GaOSc2Ti [P4/mmm]
functional: DFT-PBEsol
V/N: 15.1 Å3/atom

As2CaCs2Mg [P-4m2]
functional: PET-OMat-S (machine-learned potential)
V/N: 34.8 Å3/atom

Co2Si2TaTi [Amm2], biaxial ε∥ = -3.6%, (010) plane
functional: DFT-HSE06
V/N: 12.6 Å3/atom

Mg3Nb2O8 [C2/m], uniaxial strain ∥ [001]: -1.5%
functional: HISS
V/N: 11.6 Å3/atom

TaAu5 [C2/m]
functional: r²SCAN+rVV10
V/N: 17.3 Å3/atom

BaCa3Te4 [Cmmm]
functional: DFT-PBEsol
V/N: 33.8 Å3/atom

CoH6La [R-3m], biaxial ε∥ = -1.5%, (0001) plane
functional: DFT-r2SCAN
V/N: 8.3 Å3/atom

Ga2SeTe2 [Cc], biaxial ε∥ = -1%, (010) plane
functional: DFT-r2SCAN
V/N: 29.9 Å3/atom